Calculated properties

Crystal & System & Theory & Remark & Result \\
\hline
Si$_{2}$N$_{2}$O with an amorphous structure & reaction Si-N + HCl → Si-Cl + H-N of one molecule with one Si-N bond, mean over 3 typical bonds & r2SCAN+rVV10 & this method missed its lab check on reaction energies; a learned potential made the glass; many such bonds gave no path; at some sites the attacked bond doesn't fully break & reaction energy relative to the gas-phase molecule and the pristine glass (negative = exothermic) 1.18 eV \\
a-Si$_{3}$N$_{4}$ with 4.3 NH$_{2}$/nm² and 4.3 NH/nm² & etch step (*N)SiF3 + HF(g) → *NH + SiF4(g) (HF breaking the last Si-N back bond, with a neighbouring group of the surface as the proton's relay; once the site has reacted with 2 HF), at the Si that starts bonded to F at 1.57, F at 1.58, F at 1.59 and N at 1.68 Å, whose 1.68 Å bond breaks, 1.16 nm² cell & HSE06-D3(BJ)//r2SCAN+rVV10 & not checked against measurements; its edge-sharing tetrahedra may be unusually reactive; one patch of a glass that a learned potential made; one site of one small amorphous model; the reference surface relaxed to a lower form; the surface is metastable, as it has a lower form & energy of the separated products relative to the separated reactants -0.59 eV; energy change on forming the adsorbed products from the separated reactants -1.00 eV; desorption energy of the gas-phase product 0.40 eV \\
cleavage of adsorbed CH$_{3}$NC(CH$_{3}$)(O)NCH$_{3}$ into a surface-bound N,N'-dimethylacetamidinate ligand and one oxygen adatom on Co(0001) & Me-amd: N,N'-dimethylacetamidinate & optB88-vdW//rev-vdW-DF2 & not checked against measurements & ΔE$_{rxn}$ (species adsorbed separately) -1.32 eV \\
the reaction C2H6* → C2H5* + H* on Si-terminated Mo5Si3(110) & - & RPBE//rev-vdW-DF2 & not checked against measurements & ΔE$_{rxn}$ (species adsorbed separately) -0.05 eV \\
bare Cu2O(111) & reaction AlMe3 → AlMe2* + Me* (dissociative adsorption), 1.24 nm² cell & rev-vdW-DF2//r2SCAN+rVV10 & not checked against measurements; the reference surface relaxed to a lower form & reaction energy relative to the separated reactants -2.56 eV \\
fluorinated ($\bar{1}$11)-oriented slab of monoclinic HfO$_{2}$ with 18.3 × 10¹⁴ fluorine atoms per cm² & ligand transfer F* + B(OCH3)3 → OCH3* + BF(OCH3)2, which hands OCH3 to a top Hf atom (originally bonded to 5 F and 3 O), 1.31 nm² cell & rev-vdW-DF2//r2SCAN+rVV10 & not checked against measurements; other bonds change too; the starting site has a lower form; the surface is metastable, as it has a lower form & energy of the adsorbed product state with respect to the separated reactants -0.19 eV \\
HCHO* → CH$_{2}$* + O* on the Al-terminated NiAl(100) surface & - & optB88-vdW//rev-vdW-DF2 & not checked against measurements & ΔE$_{rxn}$ (species adsorbed separately) -1.47 eV \\
reaction Ni(tmeda)Cl* + AlH(CH3)2Cl* → NiH(tmeda)Cl* + Al(CH3)2Cl* on Al-terminated Ni2Al3(10-11) & tmeda: tetramethylethylenediamine & r2SCAN+rVV10//rev-vdW-DF2 & this method puts whole depositions too far uphill & ΔE$_{rxn}$ (species adsorbed separately) -0.10 eV \\
P-doped silica glass (PSG, atomic P/Si = 1/8, Si$_{32}$P$_{4}$O$_{74}$ supercell) & reaction P-O + H2S → P-SH + H-O of one molecule with one P-O bond, at one 1.56 Å bond picked as typical, with the attacked P bonded to 4 O, and the leaving O to 1 P and 1 Si at an angle of 153° to the bond & r2SCAN+rVV10 & this method missed its lab check on reaction energies; the glass is a bond-switching model & reaction energy relative to the gas-phase molecule and the pristine glass (negative = exothermic) 0.75 eV \\
otherwise unpassivated Ge(001)-(2×1) & reaction SiH3* → SiH2* + H* (decomposition of an adsorbed fragment; the group's H moves to a surface Ge atom that is three or more bonds from its site, and its Si atom bonds to a surface Ge atom that is two bonds from its site) at the two atoms of one dimer (Ge-SiH3 and Sn-H), 2.56 nm² cell & r2SCAN+rVV10 & not checked against measurements; a bare dimer is flat rather than buckled in some state & energy of reaction 0.22 eV; ΔE to the best-site product found -0.20 eV \\
CH$_{3}$CH$_{2}$CH(ads) → CH$_{3}$CH$_{2}$C(ads) + H(ads) on HfSi(210) (Si termination, b < c < a setting) & - & optB88-vdW//rev-vdW-DF2 & not checked against measurements & ΔE$_{rxn}$ (species adsorbed separately) 0.39 eV \\
reaction AlH2(hfac)* → AlH(hfac)* + H* on Al/Cu-terminated θ-CuAl2(101) & hfac: hexafluoroacetylacetonate & RPBE//rev-vdW-DF2 & this method puts whole depositions too far uphill & ΔE$_{rxn}$ (species adsorbed separately) -0.40 eV \\
the reaction SiH4* → SiH3* + H* on Ni/Si-terminated NiSi(111) precovered with 1.7 CH2CHCH2 per nm² & 1.16 nm² cell & r2SCAN+rVV10//rev-vdW-DF2 & not checked against measurements; it may split as it lands & ΔE$_{rxn}$ (species adsorbed separately) -1.26 eV \\
reaction Al(iPr-amd)I2* → AlI2* + iPr-amd* on Al/Cu-terminated η2-CuAl(001) (axes b < c < a) & iPr-amd: N,N'-diisopropylacetamidinate & rev-vdW-DF2 & this method puts whole depositions too far uphill & ΔE$_{rxn}$ (species adsorbed separately) -0.14 eV \\
dissociation of adsorbed HCOOH into CHOH* and O* on Rh(111) bearing 1.3 hexafluoroacetylacetonate per nm² & 1.57 nm² cell, hfac: hexafluoroacetylacetonate & RPBE//rev-vdW-DF2 & not checked against measurements & ΔE$_{rxn}$ (species adsorbed separately) 0.55 eV \\
SiBr$_{2}$* → SiBr* + Br* on Si-terminated ZrSi$_{2}$(021) (c < a < b) & - & RPBE//rev-vdW-DF2 & not checked against measurements & ΔE$_{rxn}$ (species adsorbed separately) -0.91 eV \\
AlHF$_{2}$* → AlF$_{2}$* + H* on Pt(111) & - & optB88-vdW//rev-vdW-DF2 & this method puts whole depositions too far uphill & ΔE$_{rxn}$ (species adsorbed separately) -1.56 eV \\
amorphous InGaZnO4 & reaction Ga-O + NH3 → Ga-NH2 + H-O of one molecule with one Ga-O bond, mean over 3 typical bonds & r2SCAN+rVV10 & this method missed its lab check on reaction energies; a learned potential made the glass; the search is unsure in glasses with a metal; at some sites the attacked bond doesn't fully break; at some sites it includes a lasting rearrangement of the glass & reaction energy relative to the gas-phase molecule and the pristine glass (negative = exothermic) 1.76 eV \\
α-cristobalite SiO$_{2}$ (101) slab, NH$_{2}$ coverage 4.9 nm⁻² & etch step (*O)3SiF + HCl(g) → (*O)2SiClF + *OH (HCl breaking the Si-O back bond), 1.63 nm² cell & HSE06-D3(BJ)//r2SCAN+rVV10 with a CCSD(T) cluster correction & not checked against measurements; the surface is metastable, as it has a lower form & reaction energy from separated reactants to product 0.80 eV \\
clean La$_{2}$O$_{3}$(0001) (hexagonal polymorph) & etch step *LaBr + *O + HBr(g) → *LaBr-Br + *O-H (HBr splitting its H-Br bond; once the site has reacted with 1 HBr), 1.20 nm² cell & rev-vdW-DF2//r2SCAN+rVV10 & not checked against measurements; other bonds change too & reaction energy from separated reactants to product at the most favorable site found -1.58 eV \\
the reaction Si3H8* → SiH3SiH2SiH2* + H* on Co/Si-terminated CoSi(100) precovered with 1.9 (EtCp) per nm² & 1.56 nm² cell & r2SCAN+rVV10//rev-vdW-DF2 & not checked against measurements; it may split as it lands; the slab's lower magnetic state isn't used & ΔE$_{rxn}$ (species adsorbed separately) -0.69 eV \\
GaF$_{3}$(01$\bar{1}$2) slab at its fivefold-coordinated site & ligand transfer F* + SiCl(CH3)3 → Cl* + SiF(CH3)3, which hands Cl to a top Ga atom (originally bonded to 5 F), 2.01 nm² cell & rev-vdW-DF2//r2SCAN+rVV10 & not checked against measurements; the ligand ends on another atom & ΔE$_{reaction}$, most strongly bound state found to noninteracting products 1.31 eV \\
reaction Al(acac)(CH3)2* → Al(acac)(CH3)* + CH3* on Al/Ru-terminated RuAl(110) & acac: acetylacetonate & rev-vdW-DF2 & this method puts whole depositions too far uphill & ΔE$_{rxn}$ (species adsorbed separately) -0.14 eV \\
reaction Ru(PhEt)(chd)* + O* → Ru(cyclo[CH2CHCHCHCHCH])(PhEt)* + OH* on Ru(10-11) & PhEt: ethylbenzene, chd: 1,3-cyclohexadiene & RPBE//rev-vdW-DF2 & this method puts whole depositions too far uphill; an adsorbed state has a lower form, perhaps behind a barrier; an adsorbate's ring lies on the surface, and has nearly left its metal & ΔE$_{rxn}$ (species adsorbed separately) -1.56 eV \\